Simulation summary

titanium interstitial in amorphous SiO₂, charge state 0, ground-state site in each structural model, averaged over models; r2SCAN (remark: a learned potential made the glass); Bader charge of Ti 1.75 e; M_tot 2 Bohr magnetons
bare TiN(100), surface Ti atom (bonded to 5 N, and to B of the adsorbate; level with the adsorbate-free surface's top heavy atom) beside the adsorbed product of the step B2H6 → H* + B2H5* (B2H6 dissociates at its B-H bond), coverage 0.86 per nm²; r2SCAN on r2SCAN+rVV10 geometries (remark: the product may have lower forms); net Bader charge of the titanium atom in the ground state 1.82 e; Bader charge of Ti with the core hole (hole charge included) 1.43 e